Calculated properties

[revPBE] Al6WTi (P4/mmm), neutral Ti-on-W antisite, 32-atom cell: density of electronic states g(E) within roughly 0.4 eV on either side of the Fermi level = 0.331 states/eV per atom